DFT results

| compound | space group | system | method | result |
|---|---|---|---|---|
| GeSi3 | Pmc21 | [001]–[100] shear strain: +2.25% | GFN1-xTB (tight binding) | lowest optical phonon at the zone centre (negative if imaginary) 64.51 cm⁻¹ |
| In3Ga3N4As2 | Cm | - | DFT (PBE) | density of states within about 0.4 eV of the Fermi level 0.087 states/eV per atom |
| Zr2AlC MAX phase | - | +1% axial strain in the [0001] direction | DFT (r2SCAN) | volume 17.5 Å³ per atom |
| cristobalite-like BPO4 | - | +0.5% axial strain in the [100] direction | DFT (PBE) | mean electron mass 0.58 electron masses |